Simulation summary

transition-state theory on r2SCAN+rVV10 gives the reaction Si-H + HCl → Si-Cl + H2 of one molecule with one Si-H bond in a-Si:H with C_H = 10 at.% (simulation cell: H12Si108) (at one 1.49 Å bond picked for a low transition state, with the attacked Si bonded to H at 1.49, Si at 2.40, Si at 2.44 and Si at 2.47 Å, and the leaving H to 1 Si) (remark: not checked against measurements; a learned potential made the glass; other bonds change too; some cells of the glass have a lower form; may be several orders of magnitude too high; the highest of 2 saddles; a higher saddle may lie on the way; no tunnelling or back reaction) a log10 of the reaction rate per bond in s⁻¹ at 25 °C, in equilibrium with the gas at 1 bar of -5.0.